compound	space group	system	method	remark	result
diamond cubic elemental silicon	Fd-3m	substitutional Ge atom neighboring a substitutional Pt atom, net spin 1 μB at charge +1 and 0 μB at charge 0	HISS	the spin is unsure; the pair isn't bound at some charges	mass-weighted atomic displacement between the relaxed +1 and 0 charge states 3.08 amu^½ Å; largest atom displacement on changing charge state, +1/0 0.20 Å
wurtzite GaN	P63mc	Mg on Ga's site next to Zn on Ga's site, net spin 2 μB at charge 0 and 1 μB at charge -1	HSE06 hybrid DFT	depends on the cell's size	mass-weighted atomic displacement between the relaxed 0 and -1 charge states 0.52 amu^½ Å; largest atom displacement on changing charge state, 0/-1 0.03 Å
monoclinic hafnium dioxide	-	substitutional S on the O site neighboring H in an interstitial position, on the O site with 3 Hf neighbours at a mean 2.08 Å, net spin 0 μB at charge +3 and 1 μB at charge +2	r2SCAN meta-GGA	it has rearranged away from the named sites; one charge is never the lowest (negative U)	mass-weighted atomic displacement between the relaxed +3 and +2 charge states 4.15 amu^½ Å; largest atom displacement on changing charge state, +3/+2 0.48 Å
monoclinic ZrO2	P21/c	Sn on Zr's site, net spin 0 μB at charge 0 and 1 μB at charge -1	DD-r2SCAN	one charge is never the lowest (negative U)	mass-weighted atomic displacement between the relaxed 0 and -1 charge states 2.01 amu^½ Å; largest atom displacement on changing charge state, 0/-1 0.22 Å
α-aluminium oxide	R-3c	substitutional Zn on the Al site, net spin 1 μB at charge 0 and 0 μB at charge -1	DD-r2SCAN	-	mass-weighted atomic displacement between the relaxed 0 and -1 charge states 1.67 amu^½ Å; largest atom displacement on changing charge state, 0/-1 0.16 Å
α-quartz silicon dioxide	P3_221	O monovacancy neighboring H in an interstitial position, net spin 0 μB at charge +3 and 1 μB at charge +2	DD-r2SCAN	one charge is never the lowest (negative U); the pair isn't bound at some charges; an unsure charge correction	mass-weighted atomic displacement between the relaxed +3 and +2 charge states 4.04 amu^½ Å; largest atom displacement on changing charge state, +3/+2 0.39 Å
zincblende zinc(II) sulfide	-	S-on-Zn antisite, net spin 0 μB at charge 0 and 1 μB at charge -1	HSE06 hybrid DFT	-	mass-weighted atomic displacement between the relaxed 0 and -1 charge states 6.32 amu^½ Å; largest atom displacement on changing charge state, 0/-1 0.61 Å
wurtzite ZnO	P63mc	P on O's site, net spin 1 μB at charge +2 and 0 μB at charge +1	DD-r2SCAN	one charge is never the lowest (negative U)	mass-weighted atomic displacement between the relaxed +2 and +1 charge states 5.91 amu^½ Å; largest atom displacement on changing charge state, +2/+1 0.40 Å
HfZrO4	Pc	Cr on Hf's site, net spin 2 μB at charge 0 and 3 μB at charge -1	DD-r2SCAN	-	mass-weighted atomic displacement between the relaxed 0 and -1 charge states 2.49 amu^½ Å; largest atom displacement on changing charge state, 0/-1 0.24 Å
diamond-cubic germanium	-	substitutional Bi atom neighboring a substitutional C atom, net spin 1 μB at charge 0 and 0 μB at charge -1	r2SCAN meta-GGA	one charge would lose its carrier to a band	mass-weighted atomic displacement between the relaxed 0 and -1 charge states 1.63 amu^½ Å; largest atom displacement on changing charge state, 0/-1 0.20 Å
zincblende gallium(III) arsenide	-	As interstitial, net spin 0 μB at charge +1 and 1 μB at charge 0, in a metastable form at charge +1	HSE06 hybrid DFT	-	mass-weighted atomic displacement between the relaxed +1 and 0 charge states 3.18 amu^½ Å; largest atom displacement on changing charge state, +1/0 0.16 Å
antiferrodistortive strontium titanium oxide	-	substitutional Hg on the Ti site, net spin 0 μB at charge 0 and 1 μB at charge -1, in a metastable form at charge 0	HISS	one charge is never the lowest (negative U); depends on the cell's size; may include a distortion of the host itself	mass-weighted atomic displacement between the relaxed 0 and -1 charge states 2.71 amu^½ Å; largest atom displacement on changing charge state, 0/-1 0.23 Å